DFT results

When Mg4BeCdTe6 (Cm) is calculated with r²SCAN, the mean separation ⟨d⟩ between beryllium and its 4 closest neighbors is 2.490 Å and the mean separation ⟨d⟩ between magnesium and its 4 closest neighbors is 2.801 Å. We ran r²SCAN on MgHg2Be3S6 (Cm) and found that its mean separation ⟨d⟩ between beryllium and its 4 closest neighbors is 2.148 Å. We ran PBEsol on CsBe2Cl5 (C2) and found that its mean separation ⟨d⟩ between beryllium and its 4 closest neighbors is 2.028 Å.